DFT results

## Ba9Ge4O [I4/m], (100) surface, ending in BaO over Ge, from the bulk band edges
HSE06 hybrid DFT results
electron affinity: 1.96 eV

## Rb₄CdBr₆ (011̄2) surface [R3̄c, No. 167], top layer a half-occupied layer of Rb, then Br, from the bulk band edges
r²SCAN+rVV10 results
electron affinity: 1.00 eV